Calculated properties

Compound; Symmetry; System; Method; Remark; Result
Hf in place of one Si atom in the top plane of the Si-terminated IrSi(011) surface; -; axes b < a < c; rev-vdW-DF2; this method missed its lab check on pure metals; E_sub (Hf replacing Si, solid Hf and Si as references) -0.04 eV
amorphous In-Ga-Zn-O (In:Ga:Zn = 3:1:2); -; "In atom (with a share of the trapped electrons; neighbours O at 2.00, 2.25 and 2.39 Å; nearest metal In at 2.85 Å; 1.54 Å from the defect) at an O vacancy (charge 0; the missing O was bonded to 2 In, 1 Ga and 1 Zn; nearest metals In at 1.5 Å, In at 1.7 Å, Ga at 2.3 Å, Zn at 2.9 Å and Ga at 3.4 Å)"; LAK on r²SCAN geometries; "such values missed their lab check, which had only other elements; a learned potential made the glass; includes a lasting rearrangement of the glass"; "¹¹⁵In quadrupolar coupling constant C_Q -571 MHz; electric-field-gradient (EFG) asymmetry η 0.49"
gaseous HfEt(NMe2)2; -; name: bis(dimethylamido)(ethyl)hafnium; binary-encounter-Bethe (BEB) theory on Hartree-Fock orbitals with an ωB97M-V threshold; "not checked against measurements; Hartree-Fock's electronic state may differ from DFT's"; "peak electron-impact total ionization cross section (TICS) 26.3 Å²; electron energy E_max at peak ionization cross section 72 eV"
N2(ads) on CoSi2(111) with Si termination; -; -; RPBE//rev-vdW-DF2; the same calculation in rev-vdW-DF2 missed its lab check; "binding energy to the surface (negative if bound) 0.04 eV; formation energy relative to NH3(g) and H2(g) 1.65 eV"
reactant complex of the gas-phase oxidative addition CoCp(CO) + CH3CH2I → Co(C2H5)CpI(CO); -; triplet state; PW6B95-D3(BJ)//ωB97X-D3(BJ); not checked against measurements; H − H(separated reactants) at 298 K -29.8 kJ mol⁻¹
one Ni atom on a free-standing GaS monolayer missing one S atom from its upper face; -; -; HSE06+rVV10 on r²SCAN+rVV10 geometries; the same calculation in r2SCAN+rVV10 missed its lab check; "E_bind at the most favourable binding site, free-atom reference, positive when bound 4.47 eV; ΔETS for atom permeation, referenced to the gas-phase atom -1.61 eV"
gaseous MoF; -; -; PBE0-D3(BJ); -; "d(Mo-F), centre to ligand 1.891 angstrom; IAO net atomic charge on the central molybdenum atom 0.57 e; q_Bader(Mo), central atom 0.70 e"
La on W's site in free-standing monolayer 2H-WS2; -; -; dielectric-dependent range-separated hybrid r²SCAN; such values missed their lab check; "ε(−/2−) − Ev 2.35 eV; Ec − ε(−/2−) 0.57 eV; vacuum-referenced (-1/-2) charge transition level -4.08 eV"
the gas-phase reaction SiH2Br2 + NH3 → SiH2Br(NH2) + HBr; -; -; CCSD(T)//PBE0-D3(BJ); -; reaction enthalpy change, ΔH_rxn (298 K) 22.3 kJ mol⁻¹
low-cristobalite SiO2(101) with 4.9 single silanol groups per square nanometre; -; "reaction O-AlMe2* + N2O → O-AlMe(OMe)* + N2 (oxidant's insertion; following O-H* + AlMe3 → O-AlMe2* + CH4; the grafted Al is bonded to one O and one OH of the surface), 1.63 nm² surface cell"; transition-state theory on ωB97M-V//r²SCAN+rVV10; not checked against measurements; "log₁₀ of the rate of crossing the barrier from the gas, per free site, in s⁻¹, at p = 1 Torr and T = 100 °C -18.1; log₁₀ of the rate of crossing the barrier from the gas, per free site, in s⁻¹, at p = 1 Torr and T = 200 °C -13.5; log₁₀ of the rate of crossing the barrier from the gas, per free site, in s⁻¹, at p = 1 Torr and T = 300 °C -10.5; log₁₀ of the rate of crossing the barrier from the gas, per free site, in s⁻¹, at p = 1 Torr and T = 400 °C -8.4; log10 k_ads→TS (k in s⁻¹) at 100 °C -12.1; log10 k_ads→TS (k in s⁻¹) at 200 °C -6.8"
gaseous AlMeI; -; name: iodo(methyl)aluminium; binary-encounter-Bethe (BEB) theory on Hartree-Fock orbitals with an ωB97M-V threshold; not checked against measurements; "total ionisation cross section σ_ion for 50 eV electrons 11.9 Å²; total ionisation cross section σ_ion for 70 eV electrons 11.7 Å²; total ionisation cross section σ_ion for 100 eV electrons 10.7 Å²; total ionisation cross section σ_ion for 200 eV electrons 7.76 Å²; total ionisation cross section σ_ion for 500 eV electrons 4.26 Å²; total ionisation cross section σ_ion for 1000 eV electrons 2.52 Å²"
gas-phase reaction Hf(CH3O)3Cp + SiF(OH)(OSiH3)2 → Hf(OSiF(OSiH3)2)(CH3O)2Cp + CH3OH; -; "second reactant: a molecular model of a silanol beside a fluoride; surface modeled: silica"; ωB97M-V//ωB97X-D3(BJ); -; "Eckart tunneling correction factor for the highest transition state at 100 °C 1; Eckart tunneling correction factor for the highest transition state at 200 °C 1; Eckart tunneling correction factor for the highest transition state at 300 °C 1; Eckart tunneling correction factor for the highest transition state at 400 °C 1"
gaseous Ge(OMe); -; name: methoxogermanium; binary-encounter-Bethe (BEB) theory on Hartree-Fock orbitals with an ωB97M-V threshold; not checked against measurements; "peak electron-impact total ionization cross section (TICS) 8.08 Å²; electron energy E_max at peak ionization cross section 68 eV"
freestanding (-111)-oriented monoclinic HfO2 (P21/c) thin film with a thickness of 5 cation layers; -; 1 × (2 N replacing 3 O) per surface in a 44 Å² cell; r²SCAN+rVV10; not checked against measurements; "interlayer spacing between cation layers 1 and 2 (numbered from the surface, averaged over both faces) 3.095 angstrom; interlayer spacing between cation layers 2 and 3 (numbered from the surface, averaged over both faces) 3.147 angstrom"
polar orthorhombic (Pca21) HfO2 with Sm on 12.5% of the cation sites and compensating vacancies on 3.12% of the O sites; -; zero stress, single Hf28Sm4O62 SQS, single domain, axis 1 ∥ long axis, axis 3 ∥ P (fluorite reference); HSE06; not checked against measurements; "C44 80 GPa; C55 58 GPa; C66 101 GPa"
Si dangling bond (backed by three O) near the interface of nitrided SiO2 on Si0.75Ge0.25(110) strained to Si; -; 6.1 Å into the amorphous SiO2 from interface 1, total charge 0, reaction: Si• + H2 → Si-H + H; HISS + transition-state theory with a kT/h prefactor; "one path at one site in one model; the same calculation in HSE06 missed its lab check"; "log10 of the zero-point-energy-corrected forward reaction frequency in Hz (s⁻¹) at 125 °C 8.4; log10 of the zero-point-energy-corrected forward reaction frequency in Hz (s⁻¹) at 400 °C 10.5; zero-point-corrected log10 of the reverse reaction rate in s⁻¹ at 125 °C 11.0; zero-point-corrected log10 of the reverse reaction rate in s⁻¹ at 400 °C 12.0"
AlZr; Cmcm, orthorhombic; Zr vacancy defect; r²SCAN + defect scattering theory; not checked against measurements; "Tr(Δρ0)/(3c) (c → 0) 42.9 μΩ cm per at.%; specific residual resistivity along the a axis (dilute limit) 19.0 μΩ cm per at.%; dilute-limit defect resistivity per at.% for current along b 60.6 μΩ cm per at.%; c-axis residual resistivity per atomic percent in the dilute limit 49.0 μΩ cm per at.%"
interstitial In in amorphous SiBCN containing 8% H; -; +1 charge state, Fermi level at the middle of the gap, averaged over supercells using the most stable site in each; r²SCAN; "not checked against measurements; the glass is a bond-switching model; the guest binds to a flaw of the glass in some cells; the glass settled further in some cells"; "dissolution energy relative to bulk In 0.44 eV; solution energy relative to a free indium atom -1.96 eV"
WC-type ruthenium monoboride; -; -; rev-vdW-DF2; -; "phonon cutoff frequency ν_max, excluding LO–TO splitting 700 cm^-1; zero-point energy 0.072 eV per atom; vibrational entropy S_vib(298 K), per mol f.u. 32.2 J/(mol K)"
F solute atom at the [1-10]-axis Σ3 symmetric tilt CSL boundary on the (112) plane of bcc Mo; -; one segregated atom for every 0.73 nm² of boundary; r²SCAN; not checked against measurements; E(solute at its most stable site on either fracture surface) − E(solute on a substitutional site in bulk Mo) -5.96 eV
solid Mo(C5H5)(CF3)(CO)3 (CF3 has SMILES F[C-](F)F); -; molecular crystal, space group P1, 1 formula unit per primitive cell; PBE0-D4//rev-vdW-DF2; "the same calculation in rev-vdW-DF2 missed its lab check on differences between like compounds; melting and decomposition are ignored; this method overstates metal-organics' vapor pressures, on average over tenfold"; "decadic logarithm of the saturation pressure p_sat in Pa at 25 °C 1.2; decadic logarithm of the saturation pressure p_sat in Pa at 75 °C 3.3; decadic logarithm of the saturation pressure p_sat in Pa at 125 °C 4.8; T_subl at p_sat = 1 Torr 318 K"
amorphous In-Ga-Zn-O (In:Ga:Zn = 4:1:1); -; "O atom (bonded to 3 In and 1 Zn; 3.44 Å from the defect) at interstitial H (charge -1; as a hydroxyl; nearest metals In at 2.5 Å, Zn at 2.6 Å, In at 2.7 Å, In at 2.7 Å and In at 3.0 Å)"; r²SCAN; "not checked against measurements; a learned potential made the glass; it may ionize in a larger cell; metals trap two of the electrons, and in HSE06 such forms are almost never as stable as charge +1; without the cell's charged background, about 0.2 eV higher per unit of positive charge; with the core hole its sign may differ"; "O 1s binding energy shift without final-state effects, relative to the O average in the defect-free film -0.19 eV; initial-state O 1s core-level binding energy shift relative to the same atom in the defect-free structure -0.12 eV"
N2 adsorbed on the Al/Ir termination of IrAl(110); -; -; optB88-vdW//rev-vdW-DF2; the same calculation in rev-vdW-DF2 missed its lab check on binding energies; "harmonic free energy of adsorption at 10 Pa and 200 °C 0.57 eV; harmonic free energy of adsorption at 10 Pa and 300 °C 0.80 eV; harmonic free energy of adsorption at 10 Pa and 400 °C 1.02 eV"
W(110) at a terrace loading of 0.9 Cl/nm²; -; etch step *WO2 + *Cl → WO2Cl(g) (the W is an adatom, and takes Cl from the terrace), 1.13 nm² surface cell; r²SCAN+rVV10; -; "W-Cl separation at the saddle point (bond formed in the reaction) 3.01 angstrom; length of the shortest of 3 scissile W-Cl bonds in the transition-state geometry 2.92 angstrom; length of the longest of 3 scissile W-Cl bonds in the transition-state geometry 4.90 angstrom; lower bound on the magnitude of the transition-state imaginary frequency 123 cm^-1"
decomposition of chemisorbed or physisorbed CH3CH2CH3 to surface-bound CH3CHCH3 and H on N/Ti-terminated TiN(100); -; -; rev-vdW-DF2; -; "carbon-hydrogen distance in the activated complex (bond being broken) 1.65 angstrom; magnitude of the TS imaginary frequency with the slab atoms held fixed 230 cm^-1; net atomic Bader charges summed over the adsorbate in the transition state -0.14 e; zero-point energy contribution to the forward activation barrier -0.13 eV"
hydroxylated rutile SnO2(110), with 4.7 terminal OH and 4.7 bridging OH per nm², after replacing 7.0 OH per nm² by F; -; 1.29 nm² surface cell; r²SCAN+rVV10; sensitive to the slab's thickness; N_broken (back bonds, per cell) 0.0
additional cobalt atom in the amorphous CaMgSi2O6 matrix; -; -1 charge state, Fermi level at the middle of the gap, averaged over supercells using the most stable site in each; DD-PBE0 on r²SCAN geometries; "not checked against measurements; a learned potential made the glass"; solution energy relative to a free cobalt atom 1.36 eV
alpha-aluminum oxide; -; oxygen divacancy, charge +1, spin 1/2, about Ci symmetry, nucleus: Al with 5 O at 1.84 to 1.95 Å, with the most spin, mean of 2 alike; HSE06; the isotropic part lacks core polarization; "principal ²⁷Al hyperfine coupling of smallest magnitude 127 MHz; intermediate-magnitude principal value of the ²⁷Al hyperfine tensor 127 MHz; ²⁷Al principal hyperfine constant Aii (largest in magnitude) 161 MHz"
Ir(C2H4) adsorbed on Ir(111) precovered with 9.7 Zn per nm²; -; 1.03 nm² cell; RPBE//rev-vdW-DF2; the same calculation in rev-vdW-DF2 missed its lab check on clean surfaces; "formation energy, ΔE_form, using solid Ir, CH4 gas and H2 gas as references 1.86 eV; ΔΔE_ads vs. clean surface (positive = weaker binding) -0.63 eV"
low-density amorphous structure of InGaZnO4 at 5.53 grams per cubic centimetre; -; Zn atom (bonded to 4 O at 1.91 to 2.06 Å), sample 6, generated by quenching, no defect introduced; HSE06 on r²SCAN geometries; "such values missed their lab check; a learned potential made the glass"; nuclear quadrupole coupling constant C_Q of ⁶⁷Zn -24.8 MHz
Si(111) covered by 1 ML H (one per top Si atom); -; "etch step (*Si)2SiF2 + H2O(g) → (*Si)SiF2(OH) + *SiH (H2O breaking the Si-Si back bond; once the site has reacted with 1 HF), 1.15 nm² surface cell"; transition-state theory on r²SCAN+rVV10; this method missed its lab check on barriers; "log10 of the rate per vacant site in s⁻¹ for barrier crossing from the gas phase, 1 Torr and 25 °C -11.9; log10 of the rate per vacant site in s⁻¹ for barrier crossing from the gas phase, 1 Torr and 250 °C -5.9; log10 of the rate per vacant site in s⁻¹ for barrier crossing from the gas phase, 1 Torr and 600 °C -2.5; log10 k_ads→TS (s⁻¹) at 25 °C, adsorbed state as reactant -6.0; log10 k_ads→TS (s⁻¹) at 250 °C, adsorbed state as reactant 1.2"
amorphous Ga-Zn mixed oxide with a molar Ga-to-Zn ratio of 1:1; -; "O atom (bonded to 3 Ga; 2.38 Å from the defect) (the higher in coupling of 2 such) at interstitial H (charge -1; as a hydroxyl; nearest metals Ga at 2.4 Å, Zn at 2.4 Å, Ga at 2.7 Å, Ga at 2.8 Å and Ga at 2.8 Å)"; r²SCAN; "such values missed their lab check; a learned potential made the glass; metals trap two of the electrons, and in HSE06 such forms are almost never as stable as charge +1; includes a lasting rearrangement of the glass"; "C_Q (e²qQ/h) of ¹⁷O 5.77 MHz; electric-field-gradient (EFG) asymmetry η 0.49"